First-principles data

HfO2 (space group Pca21), N on O's site next to interstitial H, charge -1, spin 1/2, on the O site with 3 Hf at a mean 2.10 Å, about C1 symmetry, nucleus: Hf with 7 O at 2.07 to 2.39 Å, 3.21 Å from the atom with the most spin | DD-PBE0 on HSE06 geometries (remark: this charge is never the stable one; the electron may be partly the host's own) | spin density integrated over the atom's Voronoi cell: 0.223 electrons